Calculated properties

- Ta in place of one Si atom 2.3 Å below the Mo/Si-terminated tetragonal MoSi2(110) surface: rev-vdW-DF2 height of Ta relative to the top atomic plane of the clean surface -2.10 Å, displacement Δr of Ta from its nominal lattice site 0.17 Å, r(Ta–nearest Mo) 2.54 Å, r(Ta–nearest Si) 2.65 Å, Bader charge of the tantalum atom 0.86 e, maximum displacement of the host atoms 0.28 Å